Calculated properties

the gas-phase dissociative electron attachment e⁻ + AsH2(SH) → AsH(SH)⁻ + H by CCSD(T)//ωB97X-D3(BJ) (remark: not checked against measurements) => thermochemical threshold E_th(0 K) 1.49 eV
polar orthorhombic Hf₀.₅Zr₀.₅O₂ (space group 29) with cation-site Mg at 3.12% and compensating O vacancies on 1.56% of the O sublattice, biaxially strained (-1%) (001) film, one Zr₁₆Hf₁₅MgO₆₃ special quasi-random supercell, monodomain state, direction 1 the long axis and direction 3 the polar axis, with P measured from fluorite by LDA (remark: not checked against measurements) => effective piezoelectric coefficient d33,f of a clamped film along the film normal -2.81 pm/V
iPrOH adsorbed on α-cristobalite SiO2(101) with 2.4 OSiMe3 and 2.4 OH per nm², adsorbed as the whole molecule, 0.61 per square nanometre by r2SCAN+rVV10 (remark: one of several forms of this termination) => net Bader charge of the adsorbate 0.03 e, adsorption-induced vacuum level shift -0.10 eV
reaction Al(acac)(CH3)* → Al(CH3)* + acac* on Ru(0001), acac: acetylacetonate by harmonic transition-state theory on r2SCAN+rVV10//rev-vdW-DF2 (remark: the same calculation in rev-vdW-DF2 missed its lab check on barriers) => log10(k_1/s⁻¹), forward step, T = 200 °C 2.3, log10(k_1/s⁻¹), forward step, T = 300 °C 4.3, log10(k_1/s⁻¹), forward step, T = 400 °C 5.7, log10 of the reverse rate coefficient in s⁻¹ per surface site at 300 °C, for unit coverages of the reacting species 11.6
gaseous WBr3 by PBE0-D3(BJ) => molecular dipole moment 0.00 D, energy of the highest occupied molecular orbital -6.51 eV, computed HOMO/LUMO gap, ΔE_H-L 3.42 eV, ZPE 6.1 kJ/mol, molar entropy under standard conditions of pressure, 298 K 377 J/(mol K), harmonic wavenumber of the strongest infrared band 295 cm⁻¹
amorphous In-Ga-Zn oxide (In:Ga:Zn = 2:2:1), In atom (bonded to 5 O; 3.16 Å from the defect) at interstitial H (charge -1; as a hydroxyl; nearest metals Ga at 2.4 Å, In at 2.6 Å, In at 2.7 Å, In at 3.2 Å and In at 3.2 Å) by HSE06 on r2SCAN geometries (remark: such values missed their lab check, which had only other elements; a learned potential made the glass; metals trap two of the electrons, and in HSE06 such forms are almost never as stable as charge +1; includes a lasting rearrangement of the glass; the sign means little, as η is near 1) => ¹¹⁵In quadrupolar coupling constant C_Q 103 MHz
HfO₂ in space group Pca2₁ (No. 29), pinned to the (011) surface mesh of the polar phase at -1% biaxial strain, own lowest-energy film orientation by r²SCAN (remark: not checked against measurements) => computed VBM–CBM gap 4.99 eV
amorphous form of Ga₂O₃, O atom (bonded to 3 Ga; 3.67 Å from the defect) at an O vacancy (charge +2; the missing O was bonded to 3 Ga; nearest metals Ga at 2.4 Å, Ga at 2.4 Å, Ga at 3.0 Å, Ga at 3.2 Å and Ga at 3.5 Å) by LAK on r2SCAN geometries (remark: such values missed their lab check; a learned potential made the glass; includes a lasting rearrangement of the glass) => ¹⁷O quadrupolar coupling constant C_Q 5.04 MHz
W replacing Si at the coincidence heterointerface of the tetragonal polymorph of WSi₂, (110) face, and the Ta-terminated (0001) face of WC-prototype TaN, antisite areal density 1/0.71 nm⁻², 4:9 coincidence-site supercell, twisted by 0.2°, with 3.1% and 2.3% strain on TaN by RPBE (remark: the same calculation in r2SCAN missed its lab check; an idealized interface, with no sites tried inside the TaN; the conductor would break within itself first) => per-antisite change in the ideal work of separation (Rice–Wang), WSi₂ fracture surface, negative if embrittling -0.31 eV
gas-phase dissociative ionization e⁻ + SnH2(tBu) → SnH(tBu) + H⁺ + 2 e⁻ by ωB97M-V//ωB97X-D3(BJ) (remark: not checked against measurements) => thermochemical threshold E_th(0 K) 15.52 eV
gas-phase dissociation InH2(OEt) → InH(OEt) + H by ωB97M-V//ωB97X-D3(BJ) (remark: not checked against measurements) => bond strength (BDE, 0 K) 2.98 eV
Si₀.₅Ge₀.₅(100)-(2×1), with one F on each dimer atom, etch step (*Si)2(*SiF)GeF + H(g) → (*Si)2GeHF + *SiF• (H• breaking the Ge-Si dimer bond, from the Ge side), initial bond lengths at one Ge site: Ge–F 1.74 Å, Ge–Si 2.40, 2.41, 2.46 Å, cell area 1.22 nm² by rev-vdW-DF2//r2SCAN+rVV10 (remark: not checked against measurements; one random arrangement of the alloy) => reaction energy ΔE_r from the isolated reactants to the product -1.48 eV
a free-standing (100) film of 8 cation layers cut from body-centred tetragonal (P42/mnm) GaN, indexed on a 5.5 × 5.5 × 3.2 Å cell, bare by r2SCAN+rVV10 (remark: not checked against measurements) => longitudinal surface stress along the 3.19 Å edge of the surface cell (negative if compressive) -1.37 N/m, surface stress perpendicular to the 3.19 Å cell edge (tensile positive) -1.42 N/m, magnitude of the surface stress f_xy (x along the 3.19 Å cell edge) 0.00 N/m
non-polar orthorhombic HfO₂ (space group Pbcn) doped with 6.25 cat.% Si, +1% biaxial strain relative to the polar phase's (111) plane, lowest-energy orientation for this phase, one Hf₃₀Si₂O₆₄ SQS cell by r2SCAN+rVV10 => volume per cation site 34.62 Å^3, average in-plane normal stress, (σ_1 + σ_2)/2, tension positive 0.6 GPa
wolfram [Im3̄m], unsupported Ø 0.6 nm nanowire with [110] axial orientation, made, periodic cell containing 8 atoms by r²SCAN (remark: magnetic here, unlike the bulk, perhaps spuriously) => average change in bond distances from the unrelaxed bulk cut to the optimized geometry -5.5 %, maximum transverse internuclear separation d_max in the wire 4.8 Å
solid Ti(hmds)(C5H5)Cl2, molecular crystal, sp. gr. P1̄, Z(primitive) = 2 by rev-vdW-DF2 (remark: this method missed its lab check on differences between like compounds; this functional's sublimation energies depend on the pseudopotentials) => electronic energy change on sublimation (no vibrational terms) 123.3 kJ/mol, estimated sublimation enthalpy ΔH_sub at 298 K (static ΔE_sub − 2RT) 118.3 kJ/mol, E(unrelaxed isolated molecule) − E(crystal per molecule) 129.0 kJ/mol, molecular relaxation energy (gas-phase minimum minus isolated molecule at its crystal geometry) -5.7 kJ/mol
single Mo atom on free-standing monolayer 1H-WSe₂ with a V_WSe6 vacancy complex (one W and its six Se neighbours missing), adatom binding site, substrate supercell of 74 atoms by HSE06+rVV10 on r2SCAN+rVV10 geometries => HOMO level, with the atom-side vacuum level as zero -5.45 eV, energy of the lowest unoccupied state referenced to the atom-side vacuum level -4.77 eV
the aqueous cleavage of the Si-N bond of Si(OH)3-N(SiH3)2 (a cluster model of silicon nitride) by HF2⁻ with NH4⁺, 3 further explicit waters, etchant at 1 mol/L, its parts already together, an alternative to the lowest path found, associative path by ωB97M-V/C-PCM//B3LYP-D4 (remark: this method missed its lab check; ωB97M-V's Si-N barriers are far below those from measured etch rates) => ΔG‡(25 °C, largest rise from reactants or any earlier minimum) 71.5 kJ/mol
amorphous form of InGaZnO₄, Ga atom (bonded to 4 O; 3.11 Å from the defect) at interstitial H (charge -1; as H on metal; nearest metals Ga at 1.6 Å, Zn at 1.8 Å, Zn at 2.9 Å, Ga at 3.1 Å and Zn at 3.5 Å) by r²SCAN (remark: not checked against measurements; a learned potential made the glass; usually not the lowest form at this charge; includes a lasting rearrangement of the glass; without the cell's charged background, about 0.2 eV higher per unit of positive charge; with the core hole its sign may differ) => initial-state Ga 1s core-level shift (CLS) from the mean Ga binding energy in the defect-free film -0.29 eV, Ga 1s binding energy shift without final-state effects, relative to the same atom in the absence of the defect -0.20 eV
product complex (PC) for the ligand exchange Co(CH₂CHCH₂)(CO)₃(g) + SiH₂Cl₂(g) → CoCl(CO)₃(g) + SiH₂ClCH₂CHCH₂(g), spin-zero state by ωB97X-D3(BJ) => d(Si–C) for the bond formed by the reaction 1.87 Å, MBO of the Si–C bond that forms in the reaction 1.07
a-InGaZnO (In:Ga:Zn = 4:2:3), In atom (neighbours O at 2.10, 2.11, 2.16, 2.16 and 2.20 Å; nearest metal In at 3.02 Å; 2.45 Å from the defect) at an O vacancy (charge +1; the missing O was bonded to 3 In and 1 Zn; nearest metals Zn at 2.0 Å, In at 2.1 Å, In at 2.5 Å, In at 3.0 Å and Zn at 3.6 Å) by r²SCAN (remark: not checked against measurements; a learned potential made the glass; it may ionize in a larger cell; this method's Ga and In couplings were 30 to 70% too small in two measured radicals; the isotropic part lacks core polarization; this form is never the stable one in HSE06) => a_iso(¹¹⁵In) 202 MHz, smallest-magnitude principal value of the ¹¹⁵In hyperfine tensor 194 MHz, ¹¹⁵In hyperfine coupling tensor principal component (intermediate in magnitude) 195 MHz, largest-magnitude eigenvalue of the In-115 hyperfine matrix 216 MHz
freestanding (101)-oriented Hf₀.₅Zr₀.₅O₂ thin film 12 cation layers thick, cut from the ferroelectric orthorhombic Pca2_1 phase, P ∥ c, alternating Hf/Zr planes, unpassivated by r2SCAN+rVV10 (remark: not checked against measurements; includes the effect of the field from its faces' net charge; it may have no barrier to the lower form; only metastable) => surface excess energy per unit area relative to the parent crystal, averaged over both sides 2.326 J/m^2, E − E(bulk monoclinic P21/c) 484.0 meV per cation, excess energy over the most stable geometry identified for the same slab 61 meV per cation
nitrogen substituted on the oxygen site at the 180° domain wall on (100) in ferroelectric Pca2_1 Hf₀.₅Zr₀.₅O₂, with the tetragonal pattern reversed and the polar layers in register, cations ordered in planes that alternate along c, charge -1, defect at (0.25, 0.75, 0.25) of the non-polar parent's cell, 3-fold O site, one defect per 51 Å² of wall by r2SCAN on r2SCAN+rVV10 geometries (remark: not checked against measurements; the wall doesn't stay at some places; uncorrected for its images' field, which can attract the wall) => E_bind (defect–wall, positive when attractive) 0.028 eV
monoclinic (P21/c) ZrO2 with Ce on 12.5% of the cation sites, stress-free, one quasi-random Zr28Ce4O64 cell by HSE06 => mean static relative permittivity at constant strain 20.8, lowest principal clamped static permittivity ε^S 18.1, intermediate principal low-frequency dielectric constant at constant strain, ionic plus electronic 21.3, highest principal static k value at fixed strain 23.1